DFT results

## Pb1 S3 Sr2 [C2/c]
BLYP results
hole eff. mass (directional harmonic avg.): 1.233 m₀

## Y2ScN3 [P-3m1], (11-20) surface, 10.0 Å film
r2SCAN+SOC results
remark: doubtful: it includes the strain energy of another functional's geometry
surface energy σ: 2.33 J/m^2

## Y2NiIn, (110) film, about 7 Å thick (on the ordered crystal's own axes), with Ga for the outermost In
rMS-RPBEl results
calculated band-gap energy: 0.00 eV

## Co7 Ru5 [P3m1]
PBEsol results
K0: 268 GPa

## V2CSn MAX phase [P63/mmc]
HISS results
density of electronic states g(E) within roughly 0.2 eV on either side of the Fermi level: 0.394 states/eV per atom

## Mo8 Nb2 W1 [C2/m], (110) face, 9.3 Å film
PBEsol results
surface energy σ: 3.56 J/m^2

## Ca3PBrCl2 [P4/mmm]
PBEsol results
volume: 26.3 Å^3/atom

## LaCo2Ga5 [Immm], (100) surface, 7.9 Å film
r2SCAN+rVV10 results
surface energy σ: 1.59 J/m^2

## double perovskite Ba₂YOsO₆, (110) face, 8.8 Å film
MACE-MPA-0 (machine-learned potential) results
remark: not the ground state
surface energy σ: 1.20 J/m^2

## C4 N4 Ta1 Zr7 [Pm], Hf replacing Zr (HfZr) (site 5 of 7), 7.14% Hf
PBEsol results
density of electronic states g(E) within roughly 0.4 eV on either side of the Fermi level: 0.318 states/eV per atom

## Br4 Mn1 Pb1 [P2/m], 2D slab, 2 layers
HSE06+D3 results
energy of cleavage: 0.14 J/m^2

## Pb3 S1 Se4 Sn2 [I4/mmm], (100) face, 8.5 Å film
PBEsol results
EA: 3.70 eV